Computed values

## intermetallic TiAuZn2 [Fm-3m, no. 225]
WC results
DOS within ~0.2 eV of EF: 0.769 states/eV per atom
Fermi-surface average of vF: 2.671 10⁵ m/s

## WP2 (tungsten phosphide) [Cmc21, no. 36], +2% biaxial strain in the (001) plane, other dimensions held
HSE results
DOS within ~0.2 eV of EF: 0.151 states/eV per atom
elastic strain energy: 18.22 meV/atom
mean in-plane stress σ∥ (positive = tensile): 9.581 GPa

## intermetallic Mn3FeAl4 [P4/mmm, no. 123]
PBEsol+SOC results
DOS within ~0.2 eV of EF: 0.745 states/eV per atom
largest local magnetic moment (spin contribution): 2.016 Bohr magnetons
maximum absolute local orbital moment: 0.049 Bohr magnetons

## NbC (niobium carbide) [P-6m2, no. 187]
GW (G0W0 from PBEsol) results
DOS within ~0.2 eV of EF: 0.844 states/eV per atom
Fermi-surface average of vF: 3.478 10⁵ m/s

## intermetallic CrIr3 [Pm-3m, no. 221], +1.5% biaxial strain in the (110) plane, other dimensions held
LAK results
DOS within ~0.2 eV of EF: 0.662 states/eV per atom
Fermi-surface average of vF: 5.851 10⁵ m/s
spin polarization around the Fermi energy: 42.72 %
largest local magnetic moment (spin contribution): 2.737 Bohr magnetons

## MgHfAu2 [Fm-3m], on the lattice of MgHfPd2
r²SCAN results
DOS within ~0.2 eV of EF: 0.436 states/eV per atom
Fermi-surface average of vF: 7.172 10⁵ m/s

## ScRh3B2 [P6/mmm], on the lattice of YRh3B2
WC results
DOS within ~0.2 eV of EF: 0.419 states/eV per atom

## β-SiZr [Cmcm, no. 63], +3% biaxial strain in the (010) plane
HISS results
DOS within ~0.2 eV of EF: 0.245 states/eV per atom
elastic strain energy: 34.02 meV/atom
mean in-plane stress σ∥ (positive = tensile): 9.720 GPa